Calculated properties

ZnS(110) (F-43m)/Mg3Nb6O11(11-20) (P-3m1) heterointerface; r2SCAN+rVV10 with HSE06 band edges; VBO (ZnS relative to Mg3Nb6O11): -1.10 eV; CBO (ZnS relative to Mg3Nb6O11): 1.12 eV
LiF(100) (Fm-3m)/ZrO2(001) (P42/nmc) heterointerface; r2SCAN+rVV10 with HSE06 band edges; VBO (LiF relative to ZrO2): -1.70 eV; CBO (LiF relative to ZrO2): 4.45 eV
SrCuAs(10-10) (P63/mmc)/InGaAs2(001) (P-4m2) [zincblende (100)] heterointerface; r2SCAN+rVV10 with HSE06 band edges; VBO (SrCuAs relative to InGaAs2): 0.523 eV; CBO (SrCuAs relative to InGaAs2): 0.489 eV
MgNb2O6(110) (Pbcn)/PrN(100) (Fm-3m) heterointerface; r2SCAN+rVV10 with HSE06 band edges (remark: 4f levels left out); VBO (MgNb2O6 relative to PrN): -3.93 eV; CBO (MgNb2O6 relative to PrN): 0.837 eV
R-3m CdCN2(01-12) on I-4 ZnGa2S4(100); r2SCAN+rVV10 with HSE06 band edges; VBO (CdCN2 relative to ZnGa2S4): 2.36 eV; CBO (CdCN2 relative to ZnGa2S4): 2.38 eV
P-4m2 InGaP2(100) [zincblende (110)] on Pa-3 PtP2(100), fit 4; r2SCAN+rVV10 with HSE06 band edges; VBO (InGaP2 relative to PtP2): -0.0432 eV; CBO (InGaP2 relative to PtP2): -0.0200 eV
I41/a SrZnF4(001) on Pnma Bi2S3(100); r2SCAN+rVV10 with HSE06 band edges; VBO (SrZnF4 relative to Bi2S3): -3.40 eV; CBO (SrZnF4 relative to Bi2S3): 2.63 eV
AgAuF4(100) (I4/mcm)/Ta3N5(110) (Cmcm) heterointerface; r2SCAN+rVV10 with HSE06 band edges; VBO (AgAuF4 relative to Ta3N5): -0.634 eV; CBO (AgAuF4 relative to Ta3N5): -0.569 eV
Pnma ScAlO3(001) on F-43m ZnTe(110); r2SCAN+rVV10 with HSE06 band edges; VBO (ScAlO3 relative to ZnTe): -2.83 eV; CBO (ScAlO3 relative to ZnTe): 1.67 eV
I41/amd TbVO4(100) on Fm-3m GeTe(111); r2SCAN+rVV10 with HSE06 band edges (remark: 4f levels left out); VBO (TbVO4 relative to GeTe): -4.28 eV; CBO (TbVO4 relative to GeTe): -0.106 eV
Cu2HgSiTe4(001) (I-42m)/CsPbBr3(100) (Pm-3m) heterointerface; r2SCAN+rVV10 with HSE06 band edges; VBO (Cu2HgSiTe4 relative to CsPbBr3): 0.351 eV; CBO (Cu2HgSiTe4 relative to CsPbBr3): 0.0228 eV
ZnSe2(100) (Pa-3)/HoNiSb(100) (F-43m) heterointerface; r2SCAN+rVV10 with HSE06 band edges (remark: 4f levels left out); VBO (ZnSe2 relative to HoNiSb): -0.580 eV; CBO (ZnSe2 relative to HoNiSb): 0.659 eV
Ia-3 Y2O3(110) on Pm-3m SrTiO3(110); r2SCAN+rVV10 with HSE06 band edges; VBO (Y2O3 relative to SrTiO3): 0.506 eV; CBO (Y2O3 relative to SrTiO3): 2.85 eV
NbFeSb(100) (F-43m)/Si(100) (Fd-3m) heterointerface; r2SCAN+rVV10 with HSE06 band edges; VBO (NbFeSb relative to Si): -0.162 eV; CBO (NbFeSb relative to Si): -0.0215 eV
Bi4O7(010) (P-1)/AgCd2GaS4(010) (Pmn21) heterointerface; r2SCAN+rVV10 with HSE06 band edges; VBO (Bi4O7 relative to AgCd2GaS4): -0.482 eV; CBO (Bi4O7 relative to AgCd2GaS4): -0.617 eV
F-43m GaP(110) on Ia-3 La2O3(110); r2SCAN+rVV10 with HSE06 band edges; VBO (GaP relative to La2O3): 2.32 eV; CBO (GaP relative to La2O3): -0.375 eV
F-43m ZnSe(110) on P21/c Ca3WO6(010); r2SCAN+rVV10 with HSE06 band edges; VBO (ZnSe relative to Ca3WO6): 2.35 eV; CBO (ZnSe relative to Ca3WO6): 0.0709 eV
CaTe(100) (Fm-3m)/NaLuS2(10-14) (R-3m) heterointerface; r2SCAN+rVV10 with HSE06 band edges; VBO (CaTe relative to NaLuS2): 1.12 eV; CBO (CaTe relative to NaLuS2): -0.101 eV
Zr3GeO8(001) (I-42m)/MgS(100) (Fm-3m) heterointerface; r2SCAN+rVV10 with HSE06 band edges; VBO (Zr3GeO8 relative to MgS): -2.08 eV; CBO (Zr3GeO8 relative to MgS): -0.195 eV
PdF4(110) (Fdd2)/WSe2(0001) (P63/mmc) heterointerface; r2SCAN+rVV10 with HSE06 band edges; VBO (PdF4 relative to WSe2): -2.03 eV; CBO (PdF4 relative to WSe2): -0.494 eV
Cu2CdSiTe4(110) (I-42m)/RbHoSe2(10-14) (R-3m) heterointerface; r2SCAN+rVV10 with HSE06 band edges (remark: 4f levels left out); VBO (Cu2CdSiTe4 relative to RbHoSe2): 0.449 eV; CBO (Cu2CdSiTe4 relative to RbHoSe2): -0.975 eV
CaWO4(001) (I41/a)/BaMg2P2(0001) (P-3m1) heterointerface; r2SCAN+rVV10 with HSE06 band edges; VBO (CaWO4 relative to BaMg2P2): -4.04 eV; CBO (CaWO4 relative to BaMg2P2): -0.211 eV
Rb2HgO2(001) (I4/mmm)/TlInSe2(211) (I4/mcm) heterointerface; r2SCAN+rVV10 with HSE06 band edges; VBO (Rb2HgO2 relative to TlInSe2): -0.990 eV; CBO (Rb2HgO2 relative to TlInSe2): 1.45 eV
SrZn2As2(10-11) (P-3m1)/ScAlN2(110) (Pmc21) [wurtzite (10-10)] heterointerface; r2SCAN+rVV10 with HSE06 band edges; VBO (SrZn2As2 relative to ScAlN2): 2.15 eV; CBO (SrZn2As2 relative to ScAlN2): -0.972 eV